We ran r2SCAN on Ga2O3 (R-3) and found that its electron density-of-states effective mass is 0.27 m_0, its effective density of states at the conduction band edge at room temperature is 3.5e+18 per cm³, its energy difference between the first and second conduction bands is 3.76 eV, its mh is 2.7 m_0, its hole DOS effective mass is 8.9 m_0 and its VB effective density of states at room temperature is 6.6e+20 per cm³.
We ran r2SCAN+U on Cu2CeKCl8 (P-1, triclinic) and found that its electron density-of-states effective mass is 6.0 m_0, its effective density of states at the conduction band edge at room temperature is 3.7e+20 per cm³, its energy offset of the next same-spin conduction band is 0.12 eV, its mh is 7.7 m_0, its hole DOS effective mass is 6.0 m_0 and its VB effective density of states at room temperature is 3.7e+20 per cm³.